First-principles data

an isolated pair of neutral Te and La atoms, lowest electronic state found, classical scattering by the repulsive part of the potential, by centre-of-mass energy / scalar-relativistic PBE0 (remark: not checked against measurements) / momentum-transfer cross section at 100 eV 6.41 Å² / momentum-transfer cross section at 300 eV 3.95 Å² / momentum-transfer cross section at 1000 eV 2.16 Å² / momentum-transfer cross section at 3000 eV 1.14 Å²
an isolated pair of neutral Co and Mo atoms, lowest electronic state found, classical scattering by the repulsive part of the potential, by centre-of-mass energy / scalar-relativistic CCSD(T) (remark: not checked against measurements; less sure, as one determinant describes the pair poorly) / momentum-transfer cross section at 100 eV 3.60 Å² / momentum-transfer cross section at 300 eV 2.34 Å² / momentum-transfer cross section at 1000 eV 1.36 Å² / momentum-transfer cross section at 3000 eV 0.726 Å²
free pair of neutral titanium and selenium atoms, energies in the center-of-mass system, classical scattering by the repulsive branch of the lowest state identified / scalar-relativistic CCSD(T) (remark: not checked against measurements; less sure, as one determinant describes the pair poorly) / momentum-transfer cross section at 100 eV 3.92 Å² / momentum-transfer cross section at 300 eV 2.37 Å² / momentum-transfer cross section at 1000 eV 1.18 Å² / momentum-transfer cross section at 3000 eV 0.586 Å²
free pair of neutral calcium and barium atoms, energies in the center-of-mass system, classical scattering by the repulsive branch of the lowest state identified / scalar-relativistic LDA (remark: not checked against measurements) / momentum-transfer cross section at 100 eV 5.01 Å² / momentum-transfer cross section at 300 eV 2.95 Å²
an isolated pair of neutral Cr and Br atoms, lowest electronic state found, classical scattering by the repulsive part of the potential, by centre-of-mass energy / scalar-relativistic CCSD(T) (remark: not checked against measurements; less sure, as one determinant describes the pair poorly) / momentum-transfer cross section at 100 eV 3.93 Å² / momentum-transfer cross section at 300 eV 2.40 Å² / momentum-transfer cross section at 1000 eV 1.24 Å²
free pair of neutral chromium and tellurium atoms, energies in the center-of-mass system, classical scattering by the repulsive branch of the lowest state identified / scalar-relativistic r2SCAN (remark: not checked against measurements) / momentum-transfer cross section at 100 eV 4.64 Å² / momentum-transfer cross section at 300 eV 2.86 Å² / momentum-transfer cross section at 1000 eV 1.48 Å² / momentum-transfer cross section at 3000 eV 0.773 Å²
an isolated pair of neutral Be and P atoms, lowest electronic state found, classical scattering by the repulsive part of the potential, by centre-of-mass energy / scalar-relativistic PBE0 (remark: not checked against measurements) / momentum-transfer cross section at 100 eV 1.62 Å² / momentum-transfer cross section at 300 eV 0.773 Å² / momentum-transfer cross section at 1000 eV 0.300 Å² / momentum-transfer cross section at 3000 eV 0.0969 Å²
an isolated pair of neutral Ca and Ni atoms, lowest electronic state found, classical scattering by the repulsive part of the potential, by centre-of-mass energy / scalar-relativistic CCSD(T) (remark: not checked against measurements) / momentum-transfer cross section at 100 eV 3.02 Å² / momentum-transfer cross section at 300 eV 1.83 Å² / momentum-transfer cross section at 1000 eV 0.998 Å² / momentum-transfer cross section at 3000 eV 0.495 Å²
an isolated pair of neutral H and C atoms, lowest electronic state found, classical scattering by the repulsive part of the potential, by centre-of-mass energy / scalar-relativistic Hartree-Fock (remark: not checked against measurements) / momentum-transfer cross section at 100 eV 0.377 Å² / momentum-transfer cross section at 300 eV 0.129 Å² / momentum-transfer cross section at 1000 eV 0.0280 Å²
free pair of neutral nitrogen and selenium atoms, energies in the center-of-mass system, classical scattering by the repulsive branch of the lowest state identified / scalar-relativistic CCSD(T) (remark: not checked against measurements; less sure, as one determinant describes the pair poorly) / momentum-transfer cross section at 300 eV 1.42 Å² / momentum-transfer cross section at 1000 eV 0.649 Å² / momentum-transfer cross section at 3000 eV 0.284 Å²
free pair of neutral aluminum and tungsten atoms, energies in the center-of-mass system, classical scattering by the repulsive branch of the lowest state identified / scalar-relativistic CCSD(T) (remark: not checked against measurements) / momentum-transfer cross section at 100 eV 3.92 Å² / momentum-transfer cross section at 300 eV 2.37 Å²
an isolated pair of neutral Mn and Rb atoms, lowest electronic state found, classical scattering by the repulsive part of the potential, by centre-of-mass energy / scalar-relativistic PBE0 (remark: not checked against measurements) / momentum-transfer cross section at 100 eV 3.92 Å² / momentum-transfer cross section at 300 eV 2.41 Å² / momentum-transfer cross section at 1000 eV 1.30 Å² / momentum-transfer cross section at 3000 eV 0.650 Å²
free pair of neutral selenium and tungsten atoms, energies in the center-of-mass system, classical scattering by the repulsive branch of the lowest state identified / scalar-relativistic PBE0 (remark: not checked against measurements) / momentum-transfer cross section at 100 eV 4.80 Å² / momentum-transfer cross section at 300 eV 3.07 Å² / momentum-transfer cross section at 1000 eV 1.72 Å² / momentum-transfer cross section at 3000 eV 0.967 Å²
free pair of neutral palladium and barium atoms, energies in the center-of-mass system, classical scattering by the repulsive branch of the lowest state identified / scalar-relativistic MP2 (remark: not checked against measurements; less sure, as one determinant describes the pair poorly) / momentum-transfer cross section at 1000 eV 2.03 Å²
free pair of neutral krypton and barium atoms, energies in the center-of-mass system, classical scattering by the repulsive branch of the lowest state identified / scalar-relativistic LDA (remark: not checked against measurements) / momentum-transfer cross section at 100 eV 5.94 Å² / momentum-transfer cross section at 300 eV 3.52 Å² / momentum-transfer cross section at 1000 eV 1.86 Å² / momentum-transfer cross section at 3000 eV 0.978 Å²
free pair of neutral lithium and gold atoms, energies in the center-of-mass system, classical scattering by the repulsive branch of the lowest state identified / scalar-relativistic ωB97M-V (remark: not checked against measurements) / momentum-transfer cross section at 100 eV 2.21 Å² / momentum-transfer cross section at 300 eV 1.19 Å² / momentum-transfer cross section at 1000 eV 0.543 Å² / momentum-transfer cross section at 3000 eV 0.230 Å²